{"compound": "C on Ga's site with added H near the interface of Si3N4 on the polar faces of GaN", "system": "3.7 Å into the GaN from interface 1, the Ga face, (0001), of GaN against Si3N4", "method": "HSE06", "remark": "one site in one model; the passivant doesn't stay bonded at the defect; not checked against measurements", "energy gain on capture of a free H atom (positive if bound) without change of the charge state +2 [eV]": 4.34, "energy gain on capture of a free H atom (positive if bound) without change of the charge state +1 [eV]": 2.94, "energy gain upon attaching an isolated hydrogen atom with the electron chemical potential at the VBM of GaN [eV]": 4.34, "binding energy with respect to free atomic hydrogen for a mid-gap Fermi level in GaN (positive means favourable) [eV]": 3.54}